HSE03 gives the (110) surface plane of PdMnNb2 in #123 (6.1 Å film) an electron work function of 4.26 eV.